First-principles data

Crystal & Space group & Case & Functional & Result \\
\hline
FeNi$_{2}$ & I4/mmm & (100) slab, 6.3 Å thick layer & r2SCAN & net magnetization 1.53 μB/atom \\
ordered Sc$_{0.5}$Ga$_{0.5}$N & P3m1 & (11$\bar{2}$0) slab, 5.0 Å thick layer & HSE06 & theoretical bandgap energy 2.61 eV \\